Calculated properties

According to hybrid DFT (HSE06), an O vacancy near the interface of SiO2 on Si3N4 (model 2) (2.2 Å into the amorphous SiO2 from interface 1, at a site bonded to 2 Si) (remark: one site in one model; a metastable level; this method missed its lab check) has a (+2/+1) charge transition level above the a-Si3N4 VBM of 0.40 eV, an energy from the +2/+1 transition level up to the amorphous Si3N4 CBM of 4.04 eV, a (+2/+1) charge transition level above the a-SiO2 VBM of 3.12 eV and an energy from the +2/+1 transition level up to the amorphous SiO2 CBM of 4.35 eV.